DFT results

| Formula | System | Functional | Remark | Result |
|---|---|---|---|---|
| methylated amorphous SiO2 (a model of SiOCH), with 2.8 Si-CH3 and 1.4 OH per nm² | reaction O-[C3H9Si]* + Ru(EtCp)2 → O-Ru(EtCp)* + [C3H9Si]EtCp (Ru(EtCp)2 = bis(ethylcyclopentadienyl)ruthenium) at a full inhibitor layer of hexamethyldisilazane (bound by SiMe3(NHSiMe3) + H* → SiC3H9* + SiC3H11N; 0.7 per nm²), 1.45 nm² cell, gas at 10 Pa | transition-state theory on optB88-vdW//r²SCAN+rVV10 | not checked against measurements; from a constrained structure, not a true saddle; one patch of a glass that a learned potential made; the final products' energy is unknown; the slab may have a lower form; with estimated vibrations | lg(r_net / s⁻¹) per site, competing pathways excluded, T = 150 °C -40.7; lg(r_net / s⁻¹) per site, competing pathways excluded, T = 250 °C -33.1; lg(r_net / s⁻¹) per site, competing pathways excluded, T = 350 °C -28.0 |
| bare Mo(110) | reaction MoCl5 → MoCl4* + Cl* at a full inhibitor layer of benzenethiol (bound by PhSH → C6H5* + S* + ½ H2; 2.0 per nm²), less one molecule per cell,, 1.54 nm² cell, gas at 10 Pa | transition-state theory on r²SCAN+rVV10 | not checked against measurements; from a constrained structure, not a true saddle; other bonds change too; the product can fall back, so it assumes a further step that takes 1 s; with estimated vibrations | lg(r_net / s⁻¹) per site, competing pathways excluded, T = 250 °C 3.2; lg(r_net / s⁻¹) per site, competing pathways excluded, T = 400 °C 2.6; lg(r_net / s⁻¹) per site, competing pathways excluded, T = 550 °C 2.1 |
| a-HfO2 with an OH site density of 6.7 sites/nm² | reaction O-H* + Hf(NMe2)4 → O-Hf(NMe2)3* + HNMe2 (Hf(NMe2)4 = tetrakis(dimethylamido)hafnium) at a full inhibitor layer of butanethiol (bound by BuSH + OH* → C4H9S* + H2O; 3.3 per nm²), less one molecule per cell,, 1.19 nm² supercell, gas pressure 10 Pa | transition-state theory on rev-vdW-DF2//r²SCAN+rVV10 | not checked against measurements; an unconfirmed saddle; one patch of a glass that a learned potential made; the separated products may be too high; with estimated vibrations | lg(r_net / s⁻¹) per site, competing pathways excluded, T = 150 °C 3.1; lg(r_net / s⁻¹) per site, competing pathways excluded, T = 250 °C 1.4; lg(r_net / s⁻¹) per site, competing pathways excluded, T = 350 °C 0.2 |
| amorphous Si3N4 with 4.3 NH2 and 4.3 NH per 100 Å² of surface | reaction [C6H4N3]* + Mo(CO)6 → [C6H4N3]Mo(CO)5* + CO at a full inhibitor layer of benzotriazole (bound by benzotriazole + NH2* → C6H4N3* + NH3; 3.4 per nm²), less one molecule per cell,, 1.16 nm² supercell, gas pressure 10 Pa | transition-state theory on rev-vdW-DF2//r²SCAN+rVV10 | not checked against measurements; an unconfirmed saddle; its edge-sharing tetrahedra may be unusually reactive; one patch of a glass that a learned potential made; the separated products may be too high; the slab has a lower form; with estimated vibrations | lg(r_net / s⁻¹) per site, competing pathways excluded, T = 150 °C -10.8; lg(r_net / s⁻¹) per site, competing pathways excluded, T = 250 °C -8.7; lg(r_net / s⁻¹) per site, competing pathways excluded, T = 350 °C -7.3 |
| amorphous Al2O3 with 7.2 OH per nm², carrying the product of Mo(cht)(CO)3 → Mo(cht)(CO)2* + CO | reaction Mo(cht)(CO)2* + H2 → MoH(CO)2(cht·H)*, 1.11 nm² supercell, gas pressure 10 Pa | transition-state theory on optB88-vdW//r²SCAN+rVV10 | not checked against measurements; a higher saddle may lie on the way; one patch of a glass that a learned potential made; the product can fall back, so it assumes a further step that takes 1 s; the slab has a lower form; with estimated vibrations | lg(r_net / s⁻¹) per site, competing pathways excluded, T = 150 °C -17.7; lg(r_net / s⁻¹) per site, competing pathways excluded, T = 250 °C -16.3; lg(r_net / s⁻¹) per site, competing pathways excluded, T = 350 °C -15.3; lg(r_net / s⁻¹) per site, competing pathways excluded, T = 450 °C -14.6 |
| clean ruthenium (0001) surface | reaction Ru(C6H6)(chd) → Ru(chd)* + C6H6* (Ru(C6H6)(chd) = (benzene)(1,3-cyclohexadiene)ruthenium), 1.01 nm² supercell, gas pressure 10 Pa | transition-state theory on r²SCAN+rVV10 | this method missed its lab check on sticking probabilities; a higher saddle may lie on the way; crowded by its periodic images; the adsorbed molecule has a nearly broken bond; the product can fall back, so it assumes a further step that takes 1 s; the saddle covers only part of the step; with estimated vibrations | lg(r_net / s⁻¹) per site, competing pathways excluded, T = 150 °C 2.4; lg(r_net / s⁻¹) per site, competing pathways excluded, T = 250 °C 2.9; lg(r_net / s⁻¹) per site, competing pathways excluded, T = 350 °C 2.6; lg(r_net / s⁻¹) per site, competing pathways excluded, T = 450 °C 2.5 |
| clean copper (111) surface | reaction C6H6N* + H2O → aniline + OH* at a full inhibitor layer of aniline (bound by aniline → C6H6N* + ½ H2; 5.4 per nm²), 1.48 nm² supercell, gas pressure 10 Pa | transition-state theory on rev-vdW-DF2//r²SCAN+rVV10 | r2SCAN+rVV10 missed its lab check on layers' densities and losses; the loss may only thin the layer; the reference surface relaxed to a lower form | lg(r_net / s⁻¹) per site, competing pathways excluded, T = 150 °C -1.9; lg(r_net / s⁻¹) per site, competing pathways excluded, T = 250 °C -1.4; lg(r_net / s⁻¹) per site, competing pathways excluded, T = 350 °C -1.0; lg(r_net / s⁻¹) per site, competing pathways excluded, T = 450 °C -0.8 |
| pristine TiN(100) | reaction HfCl4 → HfCl3* + Cl* at a full inhibitor layer of acetylacetone (enol) (bound by Hacac → C5H7O2* + ½ H2; 3.4 per nm²), 1.78 nm² supercell, gas pressure 10 Pa | transition-state theory on rev-vdW-DF2//r²SCAN+rVV10 | not checked against measurements; from a constrained structure, not a true saddle; the product can fall back, so it assumes a further step that takes 1 s; with estimated vibrations | lg(r_net / s⁻¹) per site, competing pathways excluded, T = 150 °C -18.7; lg(r_net / s⁻¹) per site, competing pathways excluded, T = 250 °C -17.6; lg(r_net / s⁻¹) per site, competing pathways excluded, T = 350 °C -16.9 |
| clean tungsten (110) surface | reaction [S]* + AlMe3 → Me* + [S]AlMe2* (AlMe3 = trimethylaluminium) at a full inhibitor layer of butanethiol (bound by BuSH → C4H9* + S* + ½ H2; 2.7 per nm²), 1.48 nm² supercell, gas pressure 10 Pa | transition-state theory on optB88-vdW//r²SCAN+rVV10 | not checked against measurements; the product can fall back, so it assumes a further step that takes 1 s; with estimated vibrations | lg(r_net / s⁻¹) per site, competing pathways excluded, T = 150 °C -15.1; lg(r_net / s⁻¹) per site, competing pathways excluded, T = 250 °C -15.1; lg(r_net / s⁻¹) per site, competing pathways excluded, T = 350 °C -15.1 |